formula & space group & system & functional & remark & result \\
\hline
Ga4N2PSb & Pmm2, orthorhombic & - & v2-sregTM & - & DOS near EF (about ±0.4 eV) 0.173 states/eV per atom \\
Ca2Au3Bi & P6/mmm & Sc substituting for Ca (next to 12 Au and 2 Ca), 1 in 12 & LDA & doubtful & DOS near EF (about ±0.4 eV) 0.348 states/eV per atom \\
Ti2NbB4 & Immm & (100) surface, 7.6 Å film & HSE12+SOC & doubtful: it includes the strain energy of another functional's geometry & surface energy per unit area 3.8 J/m^2 \\
Be2MgP2 & P-3m1, trigonal & - & r²SCAN-L & - & calculated bandgap 1.0 eV \\
AsLa2Te & R-3m, rhombohedral & - & optB88-vdW & doubtful: it includes the strain energy of another functional's geometry & formation energy -1.7 eV atom⁻¹ \\
GaMgO4Sc & R3m, rhombohedral & substitutional aluminum impurity at the magnesium site (AlMg), 1 in 4 & PBEsol & - & energy of substitution 0.2 eV \\
N4W3Zr3 & C2, monoclinic & (100) facet, 3.9 Å film & HSE12s & - & vacuum work function 3.2 eV \\
LaPd4Sn2 & P4_2/mnm, tetragonal & (001) facet, 10.6 Å film & MACE-MPA-0 (machine-learned potential) & - & surface energy per unit area 1.1 J/m^2 \\